Calculations on the SiCH3* → CH3* + Si* step on the Si-terminated NbSi2(10-12) slab with harmonic transition-state theory on optB88-vdW//rev-vdW-DF2 (remark: the same calculation in rev-vdW-DF2 missed its lab check on barriers; the surface itself rearranges) yield a 200 °C forward rate constant, log10(k/s⁻¹) of -5.1, a 300 °C forward rate constant, log10(k/s⁻¹) of -2.0, a 400 °C forward rate constant, log10(k/s⁻¹) of 0.2 and a lg(k_rev/s⁻¹) at 300 °C, site-normalised, unit coverages of 0.3. With DFT (r2SCAN), we obtain for the Σ13 (320)[001] symmetric tilt grain boundary in diamond-cubic C (remark: not checked against measurements) a work of separation relative to the crystal's relaxed free surfaces of 7.92 J/m^2 and a bulk work of separation W_sep for the same planes as the GB of 11.76 J/m^2. Calculations on the (H_i + F_i) complex in Si (in its lowest form at each charge) with hybrid DFT (HSE06) yield a ΔE_f (q = 0) at a hydrostatic volume change ΔV/V_0 = -1.5% of 141 meV, a ΔE_f (q = 0) at a hydrostatic volume change ΔV/V_0 = +1.5% of -138 meV, a strain-induced change in formation energy of the defect in charge state 0, most favourable orientation, (001) biaxial strain of -2% of 231 meV, a strain-induced change in formation energy of the defect in charge state 0, most favourable orientation, (001) biaxial strain of +2% of -237 meV, a change in defect formation energy at -1% strain under uniaxial stress along [110] for charge state 0, most favorable orientation of 15 meV and a change in defect formation energy at +1% strain under uniaxial stress along [110] for charge state 0, most favorable orientation of -95 meV. With r²SCAN with semicore states, we obtain for an O atom (bonded to 3 Ga and 1 Zn at 1.91 to 2.11 Å) in amorphous mixed oxide of indium, gallium and zinc in the atomic proportions 2:3:1 (defect-free, quenched sample 1) (remark: such values missed their lab check; a learned potential made the glass) a ¹⁷O quadrupolar coupling constant C_Q of 2.38 MHz. With HSE06 on r²SCAN geometries, we obtain for an O atom (bonded to 3 Ga; 3.77 Å from the defect) at interstitial H (charge -1; as a hydroxyl; nearest metals Ga at 2.4 Å, Zn at 2.5 Å, In at 3.1 Å, Ga at 3.4 Å and Zn at 3.7 Å) in amorphous mixed oxide of indium, gallium and zinc in the atomic proportions 1:3:2 (remark: such values missed their lab check; a learned potential made the glass; it may ionize in a larger cell; metals trap two of the electrons, and in HSE06 such forms are almost never as stable as charge +1) a ¹⁷O quadrupolar coupling constant C_Q of 6.07 MHz. With r²SCAN with semicore states, we obtain for an O atom (bonded to 2 In and 1 Ga at 1.89 to 2.12 Å) in amorphous mixed oxide of indium, gallium and zinc in the atomic proportions 2:2:1 (defect-free, quenched sample 6) (remark: such values missed their lab check; a learned potential made the glass) a ¹⁷O quadrupolar coupling constant C_Q of 5.58 MHz. Calculations on randomly distributed P_Co substitutional defects in hexagonal Co (space group P6_3/mmc, #194) (3.1 per 100 lattice sites, begun with parallel moments) with DFT-PBEsol yield a mean absolute local magnetic moment of 1.47 Bohr magnetons and a maximum absolute atomic magnetic moment of 1.59 Bohr magnetons. Calculations on one NO molecule in densified amorphous SiO2 (at one cell's bottleneck, in a ring of 8 Si and 8 O atoms, centred 2.05 Å from the nearest atom of the undisturbed glass, closest contact O to O 2.46 Å) with r²SCAN on r²SCAN+rVV10 geometries (remark: not checked against measurements; the glass is a bond-switching model; the search can miss sites where the gas takes an electron or reacts) yield an activation energy for permeation, from the gas phase to the top of the easiest path through the glass of 1.86 eV and a diffusion energy barrier ΔE_diff (top of the easiest pathway through the glass, with the lowest-energy site as zero) of 1.75 eV. Calculations on tetragonal (P4mm) PbTiO3(001) sandwiched between short-circuited Al(001) electrodes (17 cation planes thick, ending in TiO2, fcc Al strained to fit the film, abrupt single-domain model) with r²SCAN+rVV10 (remark: the same calculation in HSE06 missed its lab check; sensitive to the k-mesh; carriers spilled into the film in r2SCAN+rVV10, so barriers and fields reflect a pinned band edge, not the interface) yield an electron barrier Φ_e at the interface with negative bound polarization charge of -0.08 eV, a φ_Bn at the interface where P points from the film into the electrode of -0.23 eV, a Φ_p (P pointing away from the interface) of 2.06 eV and a p-type SBH (polarization into the interface) of 2.21 eV. With DLPNO-CCSD(T)/CBS//B3LYP-D4 plus ωB97M-V/SMD solvation, we obtain for the cleavage of the B–F bond of [B(OH)3-F]⁻ by OH⁻ in water (3 further explicit waters, etchant at 1 mol/L, dissociative path) (remark: this method missed its lab check; continuum solvation is poor at so high a charge) a Gibbs free energy of the reactant complex relative to the separated reactants at 25 °C of 38.1 kJ mol⁻¹, a Gibbs energy of the first transition state relative to the separated reactants (B-F breaks, 25 °C) of 57.5 kJ/mol, a Gibbs energy of the reaction intermediate referenced to the infinitely separated reactants (after bond scission, with no group in its place, 25 °C) of 26.5 kJ mol⁻¹, a Gibbs energy change from the separated reactants to transition state 2 (formation of the B–O bond accompanied by hydrogen transfer) at 25 °C of 66.2 kJ mol⁻¹ and a Gibbs free energy change from the separated reactants to the product complex at 25 °C of 2.8 kJ mol⁻¹. With DFT (r2SCAN), we obtain for a Ge_In center in InN (indium nitride) a germanium Bader net charge at a total defect charge of +1 of 2.00 e. With optB88-vdW//rev-vdW-DF2, we obtain for SiF4(ads) → SiF3(ads) + F(ads) on Si-terminated tetragonal WSi2(112) (remark: not checked against measurements) a reaction energy with each species adsorbed separately of -1.05 eV. Calculations on hydroxylated α-Al2O3(0001) (15.3 bridging OH per nm²) with adsorbed WCl6 (coverage 0.73 per nm², intact) with r²SCAN+rVV10 (remark: not checked against measurements; the gap nearly closes, so it's sensitive to the cell and method) yield an adsorption energy E_ads (negative = exothermic) of -0.56 eV. With DFT (r2SCAN), we obtain for an O atom (bonded to 1 Ga and 2 Zn; to 1 Ga and 3 Zn without the defect; 3.32 Å from the defect) at an O vacancy (charge +2; the missing O was bonded to 1 In, 2 Ga and 1 Zn; nearest metals Ga at 2.1 Å, Ga at 2.2 Å, In at 2.7 Å, Ga at 3.0 Å and Zn at 3.1 Å) in amorphous mixed oxide of indium, gallium and zinc in the atomic proportions 2:1:1 (remark: such values missed their lab check; a learned potential made the glass; includes a lasting rearrangement of the glass) a ¹⁷O quadrupolar coupling constant C_Q of 5.43 MHz and an asymmetry parameter of the nuclear quadrupole interaction of 0.43. With ωB97X-D3(BJ), we obtain for the first-order saddle point on the gas-phase ligand-exchange pathway from CuCl + Al(C2H5)3 to Cu(C2H5) + Al(C2H5)2Cl (singlet path, step 2 of 2) a Cu-Cl bond length (bond that breaks during the reaction) of 3.15 Å, a bond order (Mayer) of the Cu–Cl bond broken on going from reactants to products of 0.04, an Al-C bond length (bond that breaks during the reaction) of 2.23 Å, a bond order (Mayer) of the Al–C bond broken on going from reactants to products of 0.42, a r(Cu–C) for the bond made in the reaction of 2.02 Å and a Mayer bond order of the Cu–C bond formed in the reaction of 0.71. Calculations on the reaction TiCl(OH)(g) + e⁻ → TiCl⁻(g) + OH(g) with PBE0-D3(BJ)//ωB97X-D3(BJ) (remark: not checked against measurements) yield a thermodynamic energy threshold E_thr at 0 K of 4.13 eV.